According to r2SCAN meta-GGA, InSn2Sr2 (space group P4/mnc) has a Fermi-level DOS projected onto Sr 4d orbitals (per eV per Sr atom) of 0.20, a Fermi-level DOS projected onto In 5s orbitals (per eV per In atom) of 0.11, a Fermi-level DOS projected onto In 5p orbitals (per eV per In atom) of 0.22, a Fermi-level DOS projected onto Sn 5s orbitals (per eV per Sn atom) of 0.040 and a Fermi-level DOS projected onto Sn 5p orbitals (per eV per Sn atom) of 0.19.